Computed values

Formula, Case, Method, Remark, "Ag 3d5/2 binding energy (referenced to the Fermi level, calibrated to one measured line) [eV]", Ag 3d5/2 core-level shift with respect to the substrate line [eV], Final-state contribution to the Ag 3d5/2 core-level shift relative to the substrate peak [eV]
bare Ag(111), "surface Ag atom (bonded to 9 Ag, and to Cl and Mo of the adsorbate; level with the adsorbate-free surface's top heavy atom) beside the adsorbed product of the step MoCl5 → MoCl4* + Cl*, coverage 0.87 per nm²", r²SCAN ΔSCF on r²SCAN+rVV10 geometries, "its lab check passed, but had no case like this; may be in another magnetic state; the product may have lower forms; may include a change of magnetic state", 366.60, -1.71, -1.48